DFT results

When Cu4Tl3NaTe2O12 [C2/m] is calculated with r²SCAN, the elastic constant C46 is -5.4 GPa.

When Zn3Ru4Nb2 [P-3m1] is calculated with r²SCAN, the imaginary part of the interband dielectric function at 3 eV is 27 and the imaginary part of the interband dielectric function at 5 eV is 10.